{"compound": "ordered Cd0.2Zn0.8Se0.2Te0.8", "space_group": "#8", "system": "antimony atom occupying a cadmium lattice site (Sb_Cd), 1 in 5", "method": "r²SCAN+D3(BJ)", "remark": "doubtful: it includes the strain energy of another functional's geometry", "substitutional energy [eV]": 2.76}
{"compound": "BaGeNi", "space_group": "#62", "system": "antimony atom occupying a germanium lattice site (Sb_Ge), 1 in 8", "method": "r²SCAN+SOC", "remark": "doubtful: it includes the strain energy of another functional's geometry", "substitutional energy [eV]": -0.61}
{"compound": "CoMoRu10", "space_group": "#148", "system": "iridium atom occupying a cobalt lattice site (Ir_Co), 1 in 4", "method": "vdW-DF-cx", "remark": "doubtful: it includes the strain energy of another functional's geometry", "substitutional energy [eV]": -0.47}
{"compound": "HgPbSSe", "space_group": "#156", "system": "gallium atom occupying a lead lattice site (Ga_Pb), 1 in 9", "method": "PBEsol", "remark": "doubtful", "substitutional energy [eV]": 0.55}
{"compound": "Ga5IrZr3", "space_group": "#157", "system": "aluminum atom occupying a gallium lattice site (Al_Ga) (12-fold site), 1 in 15", "method": "PBEsol", "substitutional energy [eV]": -0.24}
{"compound": "copper(I) tetracyanoborate", "space_group": "#215", "system": "titanium atom occupying a copper lattice site (Ti_Cu), 1 in 4", "method": "r²SCAN+rVV10", "substitutional energy [eV]": -0.48}
{"compound": "hexagonal perovskite Ba5O15Ta4", "system": "iridium atom occupying a tantalum lattice site (Ir_Ta) (3-fold site), 1 in 4", "method": "PBEsol", "substitutional energy [eV]": 8.44}
{"compound": "Ni6Si4Zr", "space_group": "#187", "system": "aluminum atom occupying a silicon lattice site (Al_Si) (6-fold site), 1 in 12", "method": "r2SCAN", "substitutional energy [eV]": 0.30}
{"compound": "BCo6Zr2", "space_group": "#225", "system": "copper atom occupying a cobalt lattice site (Cu_Co), 1 in 24", "method": "r2SCAN", "substitutional energy [eV]": 0.53}
{"compound": "2Ha-tantalum diselenide", "system": "hafnium atom occupying a tantalum lattice site (Hf_Ta), 1 in 8", "method": "LDA", "remark": "doubtful: it includes the strain energy of another functional's geometry", "substitutional energy [eV]": -0.63}
{"compound": "Al4CoNiRu2", "space_group": "#123", "system": "iridium atom occupying a ruthenium lattice site (Ir_Ru) (site 1 of 2), 1 in 8", "method": "MACE-MPA-0 (machine-learned potential)", "substitutional energy [eV]": -0.46}
{"compound": "NbO6Pb2Zr", "space_group": "#160", "system": "copper atom occupying a lead lattice site (Cu_Pb) (site 1 of 2), 1 in 8", "method": "r2SCAN", "substitutional energy [eV]": 0.77}